DFT results

orthorhombic Ti3SnO8 (#71) by HSE06 (remark: doubtful: the cell and its end members may not have kept one structure) -> SnO2–TiO2 mixing energy (P42/mnm endmembers as reference) 26.75 meV atom⁻¹